Calculated properties

According to r2SCAN+rVV10, a gain peak (mostly the scissor of CH2 bonded to two C) in the infrared difference spectrum (after less before, reacting groups only, field normal to the surface, 20 cm-1 line width) of the step O-H* + Ir(MeCp)(chd) → O-Ir(chd)* + MeCpH (chd = 1,3-cyclohexadiene) on OH-terminated α-cristobalite SiO2(101) with 4.9 single Si-OH groups per nm² (in-plane cell area of 1.6 nm²) (remark: not checked against measurements; the product may have lower forms) has an IR intensity increase ΔI per cell, as one line of the same peak height of 1.5 km/mol.

At the r2SCAN+rVV10 level, a gain peak (mostly the O-H stretch of OH bonded to Si) in the infrared difference spectrum (after less before, reacting groups only, field normal to the surface, 20 cm-1 line width) of the step H2O(g) → OH* + H* (at the two atoms of one dimer (bare Si and bare Ge)) on pristine Si(001)(2×1) (in-plane cell area of 2.4 nm²) (remark: not checked against measurements; the product may have lower forms) shows an IR intensity increase ΔI per cell, as one line of the same peak height of 15 km/mol.

According to r2SCAN+rVV10, a gain peak (mostly the antisymmetric deformation of CH3 bonded to Pt) in the infrared difference spectrum (after less before, reacting groups only, field normal to the surface, 20 cm-1 line width) of the step Pt(MeCp)Me3 → C9H15Pt* + H* (Pt(MeCp)Me3 dissociates at a C-H bond of the ring's methyl) on bare Ru(0001) (1.0 nm² cell) (remark: not checked against measurements; the product may have lower forms) has an IR intensity increase ΔI per cell, as one line of the same peak height of 6.9 km/mol.